Simulation summary

Q: What does r2SCAN give for MgCr2TaO6 (space group R3) (on the lattice of MgV2TaO6)?
A: The DOS near E$_F$ (about ±0.2 eV) is 0.343 states/eV per atom, the spin polarization near the Fermi level is 99.97 % and the maximum atom-resolved spin moment is 3.469 Bohr magnetons.

Task: estimate the PBEsol result for Ni$_2$FeSb (space group #225) (remark: not the ground state).
Answer: DOS near E$_F$ (about ±0.2 eV) 1.162 states/eV per atom, average Fermi velocity 2.504 10⁵ m/s, spin polarization near the Fermi level -62.10 %, C$_{11}$ 163.6 GPa, C$_{12}$ 169.3 GPa and C$_{44}$ 73.18 GPa